LDA gives pyrite-type RuSe2 (remark: doubtful: it includes the strain energy of another functional's geometry) an E_form of -0.50 eV/atom. In experiments on it, the formation enthalpy is -38.6 kcal/mol (298 K). optB86b-vdW predicts that TaSSe (P63mc) (remark: doubtful: it includes the strain energy of another functional's geometry) has an E_form of -1.01 eV/atom. PET-MAD-S 1.6+D3(BJ) (machine-learned potential) predicts that Cd2ZnTe3 (P3m1) has an atomic volume of 32.3 Å³/atom. r2SCAN predicts that the (11-20) surface of SnSi3 (R3m) (8.1 Å film, hydrogen-capped) has an ionization energy of 4.80 eV. LDA gives NiPd(11-20) (R-3m) (d_slab = 3.9 Å) a net spin moment of 0.58 μB per atom. PET-OMat-S (machine-learned potential) gives In substituting for W in WMoSe4 (P-6m2) (1 in 4) (remark: doubtful: it includes the strain energy of another functional's geometry) a substitution energy of 3.65 eV. HSE06 gives baddeleyite-type HfO2(001) (d_slab = 7.8 Å) an electron affinity (EA) of 2.45 eV. Experiment gives HfO2 (phase not stated) an electron affinity of 2.7 eV. r2SCAN+rVV10 gives neutral V_S (site 4 of 4) in Pb5Sn2S4Se3 (C2) (pure-element reservoirs, 28-atom supercell) (remark: doubtful: it includes the strain energy of another functional's geometry) an E_f of 2.56 eV.